Computed values

With LAK, we obtain for LaAgCuGa₃ (P6̄m2, hexagonal) a mean density of states in a window of roughly ±0.2 eV centred on E_F of 0.275 states/eV per atom.
With DFT (r2SCAN), we obtain for TaTiSi (I4/mmm, tetragonal) a mean density of states in a window of roughly ±0.2 eV centred on E_F of 0.547 states/eV per atom.